baddeleyite-type HfO2, Rh on the Hf site (Rh_Hf), total magnetic moment 1 μB for q = -2 and 0 μB for q = -3, metastable configuration at q = -3 by HISS (remark: a lower electronic state was found; the host also self-traps holes; such values missed their lab check) → vertical emission energy if radiative (hole capture at charge -3) 3.46 eV